cubic Zr₂PbBaO₆ (Fm3̄m); DFT-PBEsol; volume per atom 14.4 A^3/atom
chalcopyrite CdGeAs2 (I-42d), Te substituting for Cd, 1 in 8; DFT-HSE06 (remark: doubtful: it includes the strain energy of another functional's geometry); ΔE_sub 2.23 eV
Tl4ZrTe4 (C2/m), neutral Tl vacancy (5-fold site), 27-atom cell; DFT-HSE06; theoretical widest gap in the density of states around EF 0.894 eV; theoretical electronic gap between occupied and empty levels 0.000 eV
tetragonal Ni₅HfSc₄ (P4/mmm), (101) slab, slab thickness = 9.2 Å; MACE-MPA-0 (machine-learned potential); surface energy per unit area 1.65 J m⁻²